Computed values

β-tin monoselenide (+1.6% biaxial strain parallel to (010), zero out-of-plane strain) was studied in rev-vdW-DF2, where its avg. NN distance r_NN equals 2.731 Å, its shortest Sn–neighbor distance in the first coordination shell equals 2.731 Å and its distance from tin to the furthest atom in its first coordination sphere equals 3.070 Å.

Within DFT-PBEsol, ordered AlP0.5As0.5 in P3m1 (uniaxial [0001] strain of -2.4%, laterally clamped) is found to have an avg. NN distance r_NN of 2.372 Å, a shortest As–neighbor distance in the first coordination shell of 2.417 Å and a distance from arsenic to the furthest atom in its first coordination sphere of 2.430 Å.

Within PBE+D3(BJ), ordered W0.5Mo0.5Se2 in Pmmn (+1% biaxial strain parallel to (010), zero out-of-plane strain) is found to have an avg. NN distance r_NN of 2.538 Å, a shortest Mo–neighbor distance in the first coordination shell of 2.537 Å and a distance from molybdenum to the furthest atom in its first coordination sphere of 2.541 Å.

the manganese aluminum carbide Mn2AlC2 in Cmmm (same cell size and shape as Mn2AlB2) was studied in DFT-PBE, where its avg. NN distance r_NN equals 1.997 Å and its mean bond length between the C site and its 2 nearest neighbours equals 1.738 Å.